DFT results

compound  space group  case  theory  remark  result
cubic BaCl2  Fm-3m  -  PET-MAD-S 1.6 (machine-learned potential)  -  orientation-averaged phonon thermal conductivity at 300 K 3.236 W/m·K; average lattice thermal conductivity of the isotopically pure crystal at 300 K 3.268 W/m·K
MnIn  P6/mmm, #191  -  SevenNet-0 (machine-learned potential)  -  volume per atom 19.8 Å³/atom
PbZn4S4Te  R3m, #160  -  DFT-r2SCAN  without LO-TO splitting  top zone-centre optical mode 335 cm⁻¹
CaTlSeCl  R3m, #160  -  rVV10  -  directionally averaged hole effective mass (harmonic mean) 0.637 mₑ
chalcopyrite MgSiN2  -  -  DFT (LDA)  -  volume per atom 10.4 Å³/atom
VFeCoGa  F-43m  -0.8% biaxial strain in the (001) plane  SCAN  -  net spin moment 0.25 μB/atom
Rb3K3OSe2  Fmm2, #42  -  r²SCAN+D3(BJ)-ATM  -  directionally averaged hole effective mass (harmonic mean) 0.818 mₑ
BaRhGa  P4/nmm, #129  using the SrRhGa cell parameters  DFT-HSE06  -  calculated band gap 0.00 eV